Formula, Case, Method, "d(Sr-O), centre to ligand [Å]", IAO charge on the central Sr [e], q(Sr) of the central atom from Bader analysis [e]
gaseous Sr(tfac)2, tfac: trifluoroacetylacetonato, PBE0-D3(BJ), 2.382, 1.85, 1.72